Simulation summary

When C on B's site next to Si on B's site in h-BN in P63/mmc (at the measured lattice, charge +1, spin 1/2, about C1 symmetry) is calculated with DD-PBE0 on HSE06 geometries, the net spin on all the B atoms is 0.08 electrons, the net spin on all the C atoms is 0.03 electrons, the net spin on all the N atoms is 0.32 electrons and the net spin on all the Si atoms is 0.57 electrons.

When substitutional Mg neighboring substitutional B in diamond (C) (charge +1, spin 1, about C3v symmetry) is calculated with PBEsol on HSE06 geometries, the net spin on all the B atoms is 0.00 electrons, the net spin on all the C atoms is 1.88 electrons and the net spin on all the Mg atoms is 0.11 electrons.

When a P-for-Si substitution neighboring a B-for-Si substitution in hafnon (HfSiO4) (charge -1, spin 1/2, about C1 symmetry) is calculated with DD-PBE0 on HSE06 geometries (remark: this charge is never the stable one), the net spin on all the B atoms is 0.00 electrons, the net spin on all the Hf atoms is 0.04 electrons, the net spin on all the O atoms is 0.47 electrons, the net spin on all the P atoms is 0.48 electrons and the net spin on all the Si atoms is 0.01 electrons.

We ran DD-PBE0 on HSE06 geometries on O on the N site neighboring a B-for-Si substitution in sinoite (Si2N2O) (charge +1, spin 1/2, about C1 symmetry) and found that its net spin on all the B atoms is -0.01 electrons, its net spin on all the N atoms is 0.95 electrons, its net spin on all the O atoms is 0.07 electrons and its net spin on all the Si atoms is -0.01 electrons.

We ran HSE06 on a Li-for-Ga substitution neighboring a B-for-Ga substitution in wurtzite GaN (charge -1, spin 1/2, about C1 symmetry) and found that its net spin on all the B atoms is -0.01 electrons, its net spin on all the Ga atoms is 0.00 electrons, its net spin on all the Li atoms is 0.02 electrons and its net spin on all the N atoms is 1.00 electrons.